1. Li2AuSn (F-43m): DFT (PBEsol) bulk modulus 66 GPa
2. In4As3Sb (P3m1): DFT-LDA (remark: doubtful: it includes the strain energy of another functional's geometry) formation energy -0.14 eV/atom
3. YTlSe2 (R-3m): DFT-LDA calculated smallest direct gap 1.631 eV
4. D022 titanium trialuminide: DFT (PBEsol) lattice constant a 3.817 Å, lattice constant c 8.546 Å, density 3.436 g/cm³, mean distance to the nearest neighbour 2.699 Å, shortest distance from Al to its first shell of neighbours 2.699 Å, longest distance from Al to its first shell of neighbours 2.865 Å [observed: a = 3.84, c = 8.58 Å (D0_22), density 3.3 g/cm³]